According to r2SCAN, a neutral Y vacancy in YCu2 in Imma (24-atom cell, Y-rich) (remark: doubtful: it includes the strain energy of another functional's geometry) has a formation energy of 2.86 eV.

At the PBEsol level, the Ge_Te^× defect in Ge3 S1 Se1 Te1 in #8 (cell size N_atoms = 24) shows a mean outward shift of the defect site's first shell of neighbours of -0.250 Å and a largest shift of a host atom of 0.326 Å.

According to HSE06, a (100) film of LaCoSi (about 8 Å thick (on the ordered crystal's own axes), with As for the outermost Si) has a calculated band gap of 0.00 eV.

According to PBE, a neutral Se vacancy (next to 3 Cd and 1 Zn) in CdZnSSe in P3m1 (32-atom cell) has a mean outward shift of the defect site's first shell of neighbours of -0.291 Å and a largest shift of a host atom of 0.554 Å.

According to PBEsol, a film, in (010) orientation, of BaSr (~13 Å thick ({110} of the parent cubic lattice), outermost Ba replaced by K) has a mean distance to the nearest neighbour of 4.077 Å, a height between the outermost atoms of 11.41 Å and a distance from a replaced site to the nearest atom of the rest of the film of 4.244 Å.

At the PBE level, O$_6$SnSr$_2$Ti in I4/m shows a calculated smallest direct gap of 3.005 eV.

At the PBEsol level, the (0001) surface of beta-Sn3N4 in P63/m (8.6 Å film) shows a surface energy of 1.72 J/m².

According to PBE, ilmenite zinc tin trioxide (0001) (thickness t = 14.3 Å) has a surface energy of 0.34 J/m².

According to PBE, MgZr3 in Pm-3m (remark: doubtful: it includes the strain energy of another functional's geometry) has a formation energy of 0.02 eV per atom.

At the PBE level, a neutral Cd vacancy in CdSiH6 in R-3 (32-atom cell, from the pure elements) (remark: doubtful) shows a formation energy of 1.82 eV.

At the LDA level, a 2D sheet of S$_5$SeSn$_3$ in R3 (1 ML) (remark: doubtful: it includes the strain energy of another functional's geometry) shows a formation energy of -0.46 eV per atom.

At the PBE level, a neutral F vacancy (site 2 of 2) in RbBF4 in Cmcm (36-atom cell) shows a calculated widest gap near the Fermi level of 5.110 eV and a calculated gap between filled and empty levels of 1.561 eV.

At the PET-OMat-S (machine-learned potential) level, a (11$\bar{2}$0) slab of MgSiN$_2$ (magnesium silicon nitride) in R3m (thickness t = 7.7 Å) shows a surface energy of 1.02 J/m².

According to PBE, CCrMoN (11$\bar{2}$0) in P3m1 (thickness t = 4.2 Å) (remark: doubtful) has a mean distance to the nearest neighbour of 1.958 Å, a distance between the film's outermost nuclei of 2.761 Å and a shortest distance between two atoms of 1.877 Å.

At the PBE+D3(BJ) level, NbSSe$_3$W in P3m1 shows a bulk modulus of 56 GPa.

According to MACE-MPA-0+D3(BJ) (machine-learned potential), a neutral Se vacancy (site 1 of 3) in Ga$_3$InSSe$_3$ in P3m1 (32-atom supercell, referenced to the pure elements) has a formation energy of 1.70 eV.